Compound & Case & Theory & Remark & Result \\
\hline
gaseous ZnEt(iPr) & name: ethyl(isopropyl)zinc & B2GP-PLYP-D3(BJ)//ωB97X-D3(BJ) & - & vertical ionization energy 8.30 eV \\
gaseous Si(OH)(OEt)3 & name: triethoxy(hydroxy)silane & B2GP-PLYP-D3(BJ)//ωB97X-D3(BJ) & not checked against measurements & vertical ionization energy 10.07 eV; adiabatic ionization energy 9.48 eV \\
gaseous VMe3 & name: trimethylvanadium & B2GP-PLYP-D3(BJ)//ωB97X-D3(BJ) & not checked against measurements; spin-contaminated & vertical ionization energy 8.16 eV \\
gaseous GeH(CF3) & name: hydrido(trifluoromethyl)germanium & CCSD(T)//ωB97X-D3(BJ) & not checked against measurements & vertical ionization energy 10.16 eV; adiabatic ionization energy 9.57 eV; vertical electron affinity 1.62 eV; adiabatic electron affinity 1.73 eV; anion vertical detachment energy 1.82 eV \\
gaseous In(OEt) & name: ethoxoindium & B2GP-PLYP-D3(BJ)//ωB97X-D3(BJ) & not checked against measurements & vertical ionization energy 8.67 eV; adiabatic ionization energy 8.28 eV; adiabatic electron affinity 0.13 eV; anion vertical detachment energy 0.19 eV \\
gaseous RhCp(py) & name: (cyclopentadienyl)(pyridine)rhodium & r²SCAN-D4//ωB97X-D3(BJ) & not checked against measurements & vertical ionization energy 7.08 eV; adiabatic ionization energy (the cation is rearranged) 6.34 eV; adiabatic electron affinity (the anion is rearranged) 0.60 eV \\
gaseous Ga(MeCp)Me2 & name: dimethyl(methylcyclopentadienyl)gallium & B2GP-PLYP-D3(BJ)//ωB97X-D3(BJ) & not checked against measurements & vertical ionization energy 8.09 eV; adiabatic ionization energy 7.45 eV; adiabatic electron affinity 0.11 eV; anion vertical detachment energy 1.12 eV \\
gaseous SiMe3 & name: trimethylsilyl radical & CCSD(T)//ωB97X-D3(BJ) & not checked against measurements & vertical ionization energy 7.30 eV; adiabatic ionization energy 6.26 eV; vertical electron affinity 0.35 eV; anion vertical detachment energy 1.43 eV \\